Computed values

Pt<sub>4</sub>S<sub>6</sub>SeTe [P3m1], neutral Pt-site vacancy (site 2 of 4), 36-atom supercell / BEEF-vdW / mean density of states in a window of roughly ±0.4 eV centred on E<sub>F</sub>: 0.325 states/eV per atom
Ca<sub>2</sub>AgGa<sub>3</sub>Ge<sub>4</sub> [P-4m2], Cu-for-Ag substitution, x_Cu = 25% / PBEsol / mean density of states in a window of roughly ±0.4 eV centred on E<sub>F</sub>: 0.301 states/eV per atom
Mg<sub>5</sub>Y<sub>3</sub> [Cmmm] / r2SCAN / mean density of states in a window of roughly ±0.4 eV centred on E<sub>F</sub>: 0.764 states/eV per atom
Ca2Ni6GeC [R-3m] / HISS / mean density of states in a window of roughly ±0.4 eV centred on E<sub>F</sub>: 0.329 states/eV per atom